{"formula": "ordered Ba0.5Ca0.5Au5", "sg": "Pmmm", "case": "neutral oxygen interstitial, 24-atom supercell", "xc": "r2SCAN+SOC", "D(E) averaged from about 0.4 eV below to about 0.4 eV above E_F [states/eV per atom]": 0.288}
{"formula": "CaO5TeZn", "sg": "C2/c", "xc": "DFT-PBEsol", "hole effective mass m_h* harmonically averaged over directions [m0]": 1.912}
{"formula": "BaCa2Br6", "sg": "P-31m", "case": "(11-20) surface, 7.4 Å film", "xc": "DFT-r2SCAN", "electron affinity χ [eV]": 2.02}
{"formula": "Fe3Mn2Ni2", "sg": "C2/m", "case": "(100) slab, 14.8 Å thick film", "xc": "DFT-PBEsol", "remark": "not the ground state; doubtful", "avg. NN distance r_NN [Å]": 2.371, "z_max − z_min of the slab's atomic positions [Å]": 13.98, "shortest nearest-neighbor distance [Å]": 2.322}
{"formula": "AgCa2GaN", "sg": "P21/m", "case": "(001) slab, 22.1 Å thick film", "xc": "DFT-r2SCAN", "work function Φ [eV]": 2.46}
{"formula": "WTi2O6", "sg": "C222", "xc": "DFT-HSE06", "D(E) averaged from about 0.4 eV below to about 0.4 eV above E_F [states/eV per atom]": 0.141, "spin polarization near E_F [%]": 80.55, "maximum site-projected spin moment [Bohr magnetons]": 0.635}
{"formula": "GaO2Tl", "sg": "Ima2", "xc": "DFT (LDA)", "hole effective mass m_h* harmonically averaged over directions [m0]": 1.529}
{"formula": "Cu2HgGeS3Se", "sg": "Cm", "xc": "MACE-MPA-0 (machine-learned potential)", "lowest zone-center optical phonon frequency (negative if imaginary) [cm^-1]": 38.80}
{"formula": "F6LiOs", "sg": "R-3", "case": "(10-10) slab, 4.6 Å thick film", "xc": "DFT-HSE06", "calculated band gap [eV]": 3.01}
{"formula": "Be2P2Ra", "sg": "I4/mmm", "case": "(100) slab, 7.5 Å thick film", "xc": "BEEF-vdW", "ionisation energy [eV]": 4.32}
{"formula": "Al5Co2", "sg": "P63/mmc", "case": "copper at the cobalt position (6-fold site), on 1 of 8 sublattice sites", "xc": "AM05", "remark": "doubtful: it includes the strain energy of another functional's geometry", "substitution energy E_sub [eV]": 1.49}
{"formula": "GeO2", "sg": "Pna21", "case": "neutral interstitial oxygen, supercell of 24 atoms, under oxygen-rich conditions", "xc": "r2SCAN+D3(BJ)", "formation energy E_f [eV]": 1.89}
{"formula": "Ca4PSn", "sg": "P4/mmm", "case": "(101) slab, 16.4 Å thick film", "xc": "DFT-r2SCAN", "work function Φ [eV]": 1.96}
{"formula": "Pt5Rh2", "sg": "C2/m", "case": "(001) slab, 12.2 Å thick film", "xc": "DFT-PBEsol", "work function Φ [eV]": 5.37}
{"formula": "Au3InBi2", "sg": "C2/m", "case": "Zn substituting for In, 1 in 6", "xc": "DFT-HSE06", "substitution energy E_sub [eV]": 0.44}
{"formula": "TaW6", "sg": "I4/mmm", "xc": "optB86b-vdW", "D(E) averaged from about 0.2 eV below to about 0.2 eV above E_F [states/eV per atom]": 0.346}
{"formula": "PtZn3", "sg": "I4/mmm", "case": "(100) slab, 3.8 Å thick film", "xc": "DFT-HSE06", "remark": "doubtful", "D(E) averaged from about 0.2 eV below to about 0.2 eV above E_F [states/eV per atom]": 0.381}
{"formula": "GaInO3", "sg": "Cmc21", "xc": "r2SCAN+D3(BJ)", "50th-percentile optical transition energy [eV]": 9.213}
{"formula": "AsNbSe5", "case": "molybdenum at the niobium position in a sheet, on 1 of 4 sublattice sites", "xc": "DFT-HSE06", "remark": "doubtful", "work function Φ [eV]": 4.78}
{"formula": "In2N2Sr", "sg": "P63/mmc", "case": "(11-20) slab, 3.5 Å thick film", "xc": "PET-MAD-S 1.6+D3(BJ) (machine-learned potential)", "γ_surf [J m⁻²]": 0.91}
{"formula": "Cu2MgSSe3Si", "sg": "Cm", "xc": "PBEsol+D3", "calculated min. direct gap [eV]": 1.149}
{"formula": "ScSi16Y15", "sg": "Fmm2", "xc": "GAM", "D(E) averaged from about 0.4 eV below to about 0.4 eV above E_F [states/eV per atom]": 0.519}
{"formula": "Bi3In4O8Sb", "sg": "R-3m", "xc": "DFT-HSE06", "remark": "doubtful", "D(E) averaged from about 0.4 eV below to about 0.4 eV above E_F [states/eV per atom]": 0.148}
{"formula": "Ga2Mg", "sg": "I4/mmm", "case": "(110) slab, 8.6 Å thick film", "xc": "r2SCAN+SOC", "work function Φ [eV]": 3.81}
{"formula": "AsScSr", "sg": "P4/nmm", "case": "(100) slab, 19.1 Å thick film", "xc": "MS-B86bl", "work function Φ [eV]": 3.06}
{"formula": "Al8Ir2W", "sg": "Immm", "case": "(001) slab, 5.5 Å thick film", "xc": "DFT-r2SCAN", "avg. NN distance r_NN [Å]": 2.542, "z_max − z_min of the slab's atomic positions [Å]": 3.984, "shortest nearest-neighbor distance [Å]": 2.462}
{"formula": "Ta7Mo", "sg": "R-3m", "case": "(11-20) surface, 4.6 Å film", "xc": "EAM (force field)", "γ_surf [J m⁻²]": 2.01}
{"formula": "HfIr3Sc2Ti", "sg": "Cm", "xc": "PET-MAD-S 1.6 (machine-learned potential)", "excess enthalpy over a mechanical mixture of R-3m Sc2Hf2Ir3 and R-3m Sc2Ti2Ir3 [meV per atom]": 12.65}
{"formula": "Cl6KLiMn", "sg": "P312", "case": "(11-20) slab, 6.2 Å thick film", "xc": "DFT-PBEsol", "ionisation energy [eV]": 7.21}
{"formula": "SmBi2O4Cl", "sg": "P4/mmm", "case": "S substituting for Cl, 1 in 4", "xc": "DFT-HSE06", "remark": "doubtful: it includes the strain energy of another functional's geometry", "substitution energy E_sub [eV]": 0.87}
{"formula": "TeY8", "sg": "P-62m", "xc": "DFT (LDA)", "D(E) averaged from about 0.4 eV below to about 0.4 eV above E_F [states/eV per atom]": 1.308}
{"formula": "CdHg3S2Te2", "sg": "R3m", "case": "(11-20) surface, 6.6 Å film", "xc": "DFT-r2SCAN", "γ_surf [J m⁻²]": 0.19}